Calculated properties

sapphire (Al2O3), Ge-vacancy pair (Ge_{Al}–Va_{Al}), charge -1, spin 1/2, about C1 symmetry, nucleus: Al with 6 O at 1.84 to 1.99 Å, 1.99 Å from the atom with the most spin / DFT-HSE06 (remark: the isotropic part lacks core polarization) / a_iso(²⁷Al) -12.3 MHz / axial hyperfine coupling constant b of ²⁷Al with A∥ = a + 2b 0.98 MHz
non-crystalline HfO2 with 6.7 surface OH groups per square nanometer, reaction [C4H4N]* + HfCl4 → Cl* + [C4H4N]HfCl3 at a full inhibitor layer of pyrrole (bound by pyrrole + OH* → C4H4N* + H2O; 3.3 per nm²), less one molecule per cell,, 10 Pa gas pressure, 1.19 nm² cell / transition-state theory on ωB97M-V//r2SCAN+rVV10 (remark: not checked against measurements; from a constrained structure, not a true saddle; in the adsorbed product the ligand only bridges to the surface; one patch of a glass that a learned potential made; the products lie above the transition state; the separated products may be too high; with estimated vibrations) / common logarithm of the net per-site reaction rate in s⁻¹ at 150 °C, competition from other reactions ignored -7.9 / common logarithm of the net per-site reaction rate in s⁻¹ at 250 °C, competition from other reactions ignored -2.8 / common logarithm of the net per-site reaction rate in s⁻¹ at 350 °C, competition from other reactions ignored 0.6
O-deficient site (V_O) with 2 H added, close to the a-SiO2/a-InGaZnO4 interface, 5.6 Å into the a-SiO2 from interface 1 / DFT-HSE06 (remark: one site in one model; not checked against measurements) / total energy gain from adding 2 free H atoms, charge state +2 throughout 5.28 eV / total energy gain from adding 2 free H atoms, charge state +1 throughout 4.19 eV / total energy gain from adding 2 free H atoms, charge state 0 throughout 4.89 eV
the transition state of the gas-phase protolysis Co(CH2CHCH2)(CO)3 + HCOOH → Co(HCOO)(CO)3 + CH3CHCH2, singlet path / ωB97X-D3(BJ) / absolute frequency of the imaginary mode 1361 cm⁻¹ / Hirshfeld charge of the first reactant fragment 0.18 e
Cr on Mo's site beside O on S's site in free-standing monolayer 2H-MoS2 / r2SCAN+rVV10 (remark: not checked against measurements) / pairing energy for neutral pair from neutral constituents (energy cost of separating the pair) -0.05 eV
α-Si3N4, interstitial Pt atom (Pt_{i}) / r2SCAN with HSE06 band edges (remark: a lower state may be missing; a further charge may be stable) / highest thermodynamically stable charge state 2 e
AlN(0001), with NH2 on three in four of the top Al atoms and NH3 on the rest, C atom (bonded to 3 H and Al; one of 3 alike) of intact adsorbed AlMe3, coverage 1.00 per nm² / r2SCAN on r2SCAN+rVV10 geometries (remark: the slab has an unscreened polarization field) / net Bader charge of the carbon atom in the ground state -0.67 e / Bader atomic charge q(C) in the core-hole final state, hole charge counted -1.34 e / change in adsorbate Bader electron population from the ground state to the core-hole state (overestimates electron transfer) 0.09 / range of initial-state C 1s core-level shifts among like atoms (max − min) 0.19 eV
initially bare Si(100), with buckled dimers (p(2×2)), then modified (added HCl: 0.8 per nm²), recoil ejection of Cl from the surface, kick along the outward normal to the Cl atom, which has 1 Cl-Si bond to the surface and is outermost, 1.18 nm² cell at 0 K / RPBE on r2SCAN geometries (remark: the same calculation in r2SCAN missed its lab check on differences between elements' cohesive energies) / energy cost of removing a neutral chlorine atom with all atomic positions fixed 3.87 eV
α-cristobalite SiO2(101) with 4.9 single silanols per nm², band of the Si-I stretch of I bonded to Si (mixed with the skeletal bend at SiH2 bonded to I and O; one mode per cell) at the reacting site after the step O-H* + SiH2I2 → O-SiH2I* + HI, 1.6 nm² cell / DFT-PBEsol (remark: such values missed their lab check in r2SCAN+rVV10; the product may have lower forms; less sure, as it couples to atoms that were held) / harmonic wavenumber 348 cm⁻¹
the reaction RuCl2(CO)3* + AlCl2* → RuCl(CO)3* + AlCl3* on Al-terminated RuAl(100) / optB88-vdW//rev-vdW-DF2 (remark: the same calculation in rev-vdW-DF2 missed its lab check; no saddle, as the path falls straight to the products) / ΔE_max of the proposed path vs. separately adsorbed reactants 0.07 eV
bare Cu(111), reaction Ru(tmm)(CO)3 → Ru(tmm)(CO)2* + CO* (Ru(tmm)(CO)3 = tricarbonyl(trimethylenemethane)ruthenium) at a full inhibitor layer of 1-octanethiol (bound by OctSH → C8H17S* + ½ H2; 6.1 per nm²), 1.48 nm² cell, gas at 10 Pa / transition-state theory on rev-vdW-DF2//r2SCAN+rVV10 (remark: not checked against measurements; a surface atom is drawn up, over an unknown barrier; an inhibitor lifts off the surface, over an unknown barrier; from a constrained structure, not a true saddle; includes a rearrangement of the surface; the final products' energy is unknown; the inhibitors move aside, over an unknown barrier; with estimated vibrations) / common logarithm of the net per-site reaction rate in s⁻¹ at 150 °C, competition from other reactions ignored -60.0 / common logarithm of the net per-site reaction rate in s⁻¹ at 250 °C, competition from other reactions ignored -48.7 / common logarithm of the net per-site reaction rate in s⁻¹ at 350 °C, competition from other reactions ignored -40.9
Si(001)-(2×1):H surface, apart from the reacting sites, reaction SiH4(g) → SiH3* + H* (dissociative adsorption) at the two atoms of one dimer (bare Ge and bare Ge), surface supercell of 2.36 nm² / r2SCAN+rVV10 / bond distance of the new Si-Ge bond in the product state 2.37 Å / bond distance of the new H-Ge bond in the product state 1.54 Å